| Crystal | Symmetry | Theory | ε′(633 nm) | Imaginary permittivity ε″ at 633 nm |
|---|---|---|---|---|
| Fe3Pt | Fm-3m | r²SCAN | -11 | 17 |
| LaZnIn₄ | P2₁/m | r²SCAN | -11 | 23 |
| CaMg₅Ni₂ | Immm | r²SCAN | -8.8 | 18 |
| Mg₂Pt₈As | P4/mmm | r²SCAN | -12 | 31 |
| Hf₄Ti₃ | P6₃/m | r²SCAN | 1.7 | 28 |
| Sc₂AuN | Cmcm | r²SCAN | 5.3 | 9.0 |
| DyCuSi | P63/mmc | r²SCAN | -8.2 | 14 |
| IrCuB | Fdd2 | r²SCAN | 5.0 | 19 |
| Hf₆PtBi₂ | P6̄2m | r²SCAN | -0.24 | 23 |
| CaIn2Sb | P4/mmm | r²SCAN+rVV10 | -19 | 20 |
| hafnium diphosphide | I4/mcm | r²SCAN | 14 | 9.0 |
| Pd5AuIn4 | P4/mmm | r²SCAN | -7.7 | 8.2 |